Computed values

With r2SCAN+rVV10, we obtain for germanium-alloyed rutile TiO2 containing 1 Ge in place of Ti per 8 formula units (epitaxial (110) film fully strained on IrO2, monoclinic Cm phase) (remark: not checked against measurements; for one orientation of the dopants) a mean titanium–ligand distance of 1.949 Å, a d_min of Ti bonds of 1.854 Å, an ECoN(Ti) of 5.4, a maximum displacement of titanium atoms from their ideal sites of 0.19 Å, a mean germanium–ligand distance of 1.923 Å and a d_min of Ge bonds of 1.893 Å.
With rev-vdW-DF2//r2SCAN+rVV10, we obtain for the reaction O-[C3H9Si]* + MoF6 → O-MoF5* + [C3H9Si]F at a full inhibitor layer of (dimethylamino)trimethylsilane (bound by SiMe3(NMe2) + H* → SiC3H9* + C2H7N; 2.8 per nm²), less one molecule per cell, on amorphous SiO2 surface bearing 4.1 OH groups per nm² (simulation cell cross-section 1.45 nm²) (remark: not checked against measurements; one patch of a glass that a learned potential made; the slab has a lower form) a reaction energy before product desorption, relative to the separated reactants of -0.25 eV.
With LAK, we obtain for Ca3Ag8 (Im-3m) (crystal structure from r2SCAN) an average Fermi velocity of 5.97 ×10⁵ m/s.
Calculations on an O atom (bonded to 2 In and 1 Ga; 3.27 Å from the defect) at interstitial H (charge -1; as H on metal; nearest metals In at 1.8 Å, Ga at 2.4 Å, In at 2.6 Å, In at 3.2 Å and Zn at 3.4 Å) in amorphous 2:1:1 indium-gallium-zinc oxide with r2SCAN meta-GGA (remark: not checked against measurements; a learned potential made the glass; usually not the lowest form at this charge; includes a lasting rearrangement of the glass; without the cell's charged background, about 0.2 eV higher per unit of positive charge; with the core hole its sign may differ) yield an O 1s BE shift (initial state only) vs. mean O BE of the defect-free film of -0.44 eV and an initial-state contribution to the O 1s binding energy shift, referenced to the same atom with no defect present of -0.13 eV.
Calculations on an unsupported (111) nanosheet comprising 5 cationic layers of orthorhombic Pca21-Hf0.5Zr0.5O2 (polar c axis, layer-by-layer Hf/Zr ordering, 6 adsorbed H2O per face per 45 Å² surface unit cell) with one-shot HSE06 on r2SCAN+rVV10 orbitals and geometries (remark: the same calculation in r2SCAN+rVV10 missed its lab check; includes the effect of the field from its faces' net charge) yield a reaction energy per H2O taken up by the bare film (negative if exothermic) of -0.816 eV.
With HSE06 hybrid DFT, we obtain for the point defect Sc_i in elemental silicon (spin-polarized, total moment 1 μB at charge state +2 and 2 μB at charge state +1) (remark: the spin is unsure; such energies were too low in their lab check) a vertical emission energy for radiative electron capture at charge state +2 of 0.53 eV, a vertical optical ionization energy, electron to the conduction band, initial charge state +1 of 0.65 eV, a vertical emission energy for radiative capture of a hole by the defect in charge state +1 of 0.49 eV and a vertical photoionization energy for hole emission from charge state +2 of 0.61 eV.
Calculations on an O atom (bonded to 2 In and 1 Ga at 1.83 to 2.18 Å) in amorphous InGaZnO4 (a-InGaZnO4) (defect-free, melt-quenched sample 8) with r2SCAN meta-GGA (remark: such values missed their lab check; a learned potential made the glass) yield a nuclear quadrupole coupling constant C_Q of ¹⁷O of 5.67 MHz and a quadrupolar asymmetry of 0.31.
With rev-vdW-DF2, we obtain for the elementary step SiHOH* + * → SiOH* + H* on Mo(321) a d(Si–H) at the transition state for the bond being cleaved of 1.94 Å, a transition-state imaginary-mode wavenumber with immobile slab atoms, sign dropped of 376 1/cm, a net atomic Bader charges summed over the adsorbate in the transition state of -0.49 e and a ΔZPE‡ (forward) of -0.05 eV.
With r2SCAN-D4//rev-vdW-DF2, we obtain for solid Zn(Et)2 (molecular crystal, space group I41md, 2 formula units per primitive cell) (remark: the same calculation in rev-vdW-DF2 missed its lab check on differences between like compounds) an energy of sublimation in the static-lattice approximation of 72.2 kJ/mol, a Δ_subH at 298 K of 67.8 kJ/mol and a change in D4 dispersion energy on sublimation (static, gas minus crystal) of 32.4 kJ/mol.
Calculations on cyclo[C(CH2CH3)(SiI)CHCHCHCH]* → cyclo[C(CH2CH3)(Si)CHCHCHCH]* + I* on Ni/Si-terminated NiSi(111) with r2SCAN+rVV10//rev-vdW-DF2 (remark: the same calculation in rev-vdW-DF2 missed its lab check; the saddle has no imaginary mode on a rigid slab; the surface itself rearranges; the barrier may be too low, as DFT didn't follow the whole path) yield an intrinsic activation energy of the surface step, from the adsorbed reactant of 0.28 eV.
With ωB97M-V/SMD//B3LYP-D4, we obtain for Si-O scission by HF with H3O⁺ (aqueous, HSQ cluster model SiH2(OSiH3)-OSiH3) (3 more waters included explicitly, 1 mol dm⁻³ etchant with its components already associated, proceeds associatively) (remark: this method missed its lab check; in ωB97M-V/SMD it lies below a neighboring minimum, so is no barrier from that side) a free energy of the second transition state (2 hydrogen transfers) with respect to the isolated reactants at 25 °C of 56.8 kJ/mol.
With HSE06+rVV10 on r2SCAN+rVV10 geometries, we obtain for single K atom on freestanding pristine monolayer GaS (remark: the same calculation in r2SCAN+rVV10 missed its lab check) an adsorption energy at the most stable site, relative to the isolated atom (positive = bound) of 1.22 eV and an energy at the penetration transition state, referenced to the free atom of 2.82 eV.
Calculations on a C atom (in C5H3F6O2; bonded to H and 2 C) of reacted hexafluoroacetylacetone (enol) (turned into C5H3F6O2 (with H from the slab, on Si)) on hydrogen-passivated Si0.5Ge0.5(100)-2×1 surface (one H on each dimer atom) (0.82 nm⁻² coverage) with HSE06 ΔSCF on r2SCAN+rVV10 geometries (remark: not checked against measurements; one random arrangement of the alloy; other products may be lower) yield a C 1s binding energy minus that of C attached to H and 2 C in gas-phase hexafluoroacetylacetone of -2.29 eV.
Calculations on dimethylbis(methylcyclopentadienyl)hafnium adsorbed on a full inhibitor layer of (dimethylamino)trimethylsilane (bound by SiMe3(NMe2) + H* → SiC3H9* + C2H7N; 2.5 per nm²) on amorphous HfO2 surface bearing 6.7 OH groups per nm² (simulation cell cross-section 1.19 nm²) with transition-state theory on r2SCAN+rVV10 (remark: not checked against measurements; one patch of a glass that a learned potential made; with estimated vibrations) yield an Arrhenius activation energy of molecular desorption at 250 °C of 0.63 eV, a lg(A/s⁻¹) for desorption of the undissociated molecule, T = 250 °C of 18.4, a decadic logarithm of the molecular desorption rate constant in s⁻¹ at 150 °C of 10.8 and a decadic logarithm of the molecular desorption rate constant in s⁻¹ at 250 °C of 12.3.
Calculations on the reaction [C2H3O2]* + Ru(EtCp)(dmpd) → dmpd* + [C2H3O2]Ru(EtCp) (Ru(EtCp)(dmpd) = (2,4-dimethylpentadienyl)(ethylcyclopentadienyl)ruthenium) at a full inhibitor layer of acetic acid (bound by AcOH + NH2* → C2H3O2* + NH3; 4.3 per nm²), less one molecule per cell, on NH2/NH-terminated amorphous Si3N4 (4.3 NH2/nm², 4.3 NH/nm²) (1.16 nm² supercell, gas pressure 10 Pa) with transition-state theory on rev-vdW-DF2//r2SCAN+rVV10 (remark: not checked against measurements; from a constrained structure, not a true saddle; its edge-sharing tetrahedra may be unusually reactive; one patch of a glass that a learned potential made; the final products' energy is unknown; the slab has a lower form; with estimated vibrations) yield a log10(r_net / s⁻¹) per site at 150 °C, competing reactions neglected of -49.8, a log10(r_net / s⁻¹) per site at 250 °C, competing reactions neglected of -40.5 and a log10(r_net / s⁻¹) per site at 350 °C, competing reactions neglected of -34.1.
Calculations on the point defect Ti_i in gallium(III) nitride (charge +2, spin 1, about C3v symmetry, nucleus: Ti with 6 N at 2.12 to 2.34 Å and 6 Ga at 2.34 to 2.65 Å, part of the defect and with the most spin) with HSE06 hybrid DFT yield a site spin magnetisation (Voronoi-cell integration) of 1.450 electrons, a s contribution to the site's PAW-sphere spin magnetisation of 0.010 electrons, a l = 1 component of the spin population in the atom's PAW sphere of 0.013 electrons and a d-orbital spin population in the atom's PAW sphere of 1.412 electrons.